Crystal	Space group	System	Method	Remark	Workfunction [eV]
Sr2Pd2Bi3	C2/m	(100) surface plane, 15.9 Å slab	v2-sregTM	-	3.14
Ti2MnTe6	-	sheet	HSE	doubtful	4.70
LaAlSi2	P-3m1	(11-20) surface plane, 10.4 Å slab	HISS+SOC	-	3.58
Ir3CoSi2	Pmc21	(110) surface plane, 6.9 Å slab	HSE	doubtful	5.01
Mg6PtGa2	P-62m	(10-10) surface plane, 13.4 Å slab	BEEF-vdW	-	3.97
AgCu4Al2	I4/mmm	(100) surface plane, 4.5 Å slab	vdW-DF2	-	4.23
RuNi5Al6	Cmmm	(010) surface plane, 18.4 Å slab	OFR2	-	4.81
Ru2Al3	I4/mmm	(101) surface plane, 9.0 Å slab	BLYP	-	3.39
V8Au	I4/mmm	(110) surface, 6.3 Å film	HSE	-	4.65
ordered Ta0.5Nb0.5W3	Imm2	(010) surface plane, 11.2 Å slab	r²SCAN+SOC	-	4.78
Mg3Y4Bi	R-3m	(11-20) surface, 10.6 Å film	r²SCAN+SOC	-	3.65
BaIrAs2	Cmcm	(100) surface plane, 11.5 Å slab	r²SCAN+D3(BJ)-ATM+SOC	-	3.33
Sc4Pd5Ag	P4/mmm	(110) surface plane, 4.7 Å slab	HSE	-	3.63
HfTi2Al4	I4/mmm	(101) surface, 8.3 Å film	HISS	-	4.46
La2Rh2Pd	P4/mbm	(101) surface plane, 6.9 Å slab	GGA-PBEsol	-	2.93
BaCa6	R-3	(11-20) surface plane, 8.2 Å slab	MS-PBEl	-	2.61
NbGe	P213	(001) surface plane, 7.6 Å slab	r²SCAN	-	4.07
Sc4Pd2Al	R-3m	(0001) surface plane, 7.3 Å slab	r²SCAN	-	2.70
Y2Sc2CSb2	I4/mmm	(100) surface plane, 4.4 Å slab	GGA-PBEsol	-	3.20
TiAgIn	P63/mmc	(11-20) surface plane, 4.6 Å slab	DFT-LDA	-	4.64
ZrCu3	P63/mmc	(10-10) surface plane, 9.7 Å slab	r²SCAN	-	3.73
ordered Hf0.5Zr2.5Ru2	P4/mmm	(110) surface plane, 9.1 Å slab	HSE	-	4.13
LuAuSi	P-6m2	(11-20) surface plane, 4.3 Å slab	r²SCAN+SOC	-	4.30
PtPdAgB	R3m	(11-20) surface plane, 4.6 Å slab	r²SCAN	-	4.64
Hf5N4	I4/m	(101) surface plane, 11.5 Å slab	r²SCAN+SOC	-	3.31
ordered Rb0.5K0.5PtO2	Amm2	(010) surface plane, 4.7 Å slab	r²SCAN	doubtful	3.13
PoSe3	Im-3m	(001) surface, 14.7 Å film	HSE12s	-	5.35
ScPdAuZn	F-43m	(110) surface, 6.8 Å film	r²SCAN	-	4.05
Rh5Cu	C2/m	(010) surface plane, 5.6 Å slab	HISS	-	4.88
Co3Si	I4/mmm	(100) surface plane, 3.5 Å slab	EV93	-	4.01
Zr8NO2	P-3m1	(10-10) surface plane, 17.5 Å slab	r²SCAN	-	3.17
Ba2Fe2OSe2F2	I4/mmm	(100) surface plane, 6.2 Å slab	HISS	doubtful: this k-mesh is coarse for a metal	2.93